Simulation summary

compound & symmetry & functional & result \\
\hline
Co3 La8 & R-3, no. 148 & DFT-r2SCAN & ⟨μ_spin(Co)⟩ including induced moments 0.23 μB \\
Na2FeO4 & Cmcm & r2SCAN+U & ⟨μ_spin(Fe)⟩ including induced moments 2 μB \\
Co1 K5 O2 Po1 & P4/mmm, no. 123 & r2SCAN+rVV10 & ⟨μ_spin(Co)⟩ including induced moments 2 μB \\
RbCo(SO4)2 & P-1 & r2SCAN+U & ⟨μ_spin(Co)⟩ including induced moments 4 μB \\